## NbSrO3 in #140, neutral H interstitial, supercell of 30 atoms
GGA-PBEsol results
density of states within about 0.4 eV of the Fermi level: 0.236 states/eV per atom

## Sn3GaIn12 in #123, neutral vacancy on the In sublattice (site 5 of 5), supercell of 32 atoms
LDA results
density of states within about 0.4 eV of the Fermi level: 0.498 states/eV per atom

## Cu2YMg in #225, substitutional Pd on the Cu site, doped with 12.5% palladium
HSE results
density of states within about 0.4 eV of the Fermi level: 0.560 states/eV per atom

## Pt3Mo8W in #10, neutral antisite Pt on the Mo sublattice (site 4 of 5), supercell of 24 atoms
HISS results
density of states within about 0.4 eV of the Fermi level: 0.565 states/eV per atom

## InCr4CoSe8 in I-4m2, P substituting for Se (next to 3 Cr and 1 In), 1 in 16
HSE results
density of states within about 0.4 eV of the Fermi level: 0.194 states/eV per atom
spin polarisation near the Fermi level: 87.55 %
net spin moment of the cell: 18.84 μB
largest spin moment on one atom: 3.220 μB

## B2 CuPd in #221, substitutional Si on the Cu site, doped with 12.5% silicon
r²SCAN-L results
density of states within about 0.4 eV of the Fermi level: 0.304 states/eV per atom

## HfBi2 in P4/nmm
r²SCAN results
remark: doubtful
density of states within about 0.4 eV of the Fermi level: 0.334 states/eV per atom

## Ca8PN4 in #216, substitutional C on the N site, doped with 6.25% carbon
HISS results
remark: doubtful: the average over energy may be far from the value at the Fermi level itself, and can even change the other way
density of states within about 0.4 eV of the Fermi level: 0.201 states/eV per atom

## K2HfNbO6 in Fm-3m
LDA results
density of states within about 0.4 eV of the Fermi level: 0.459 states/eV per atom

## ZrTiSe4 in P2/m, Na substituting for Zr, 1 in 4
r²SCAN+rVV10 results
density of states within about 0.4 eV of the Fermi level: 0.248 states/eV per atom

## Ga5Zn3Sr2 in #115, neutral vacancy on the Zn sublattice (5-fold site), supercell of 30 atoms
r²SCAN results
density of states within about 0.4 eV of the Fermi level: 0.356 states/eV per atom

## copper palladium nitride in #221, substitutional Pt on the Pd site, substitution level 1/8
rev-vdW-DF2 results
density of states within about 0.4 eV of the Fermi level: 0.136 states/eV per atom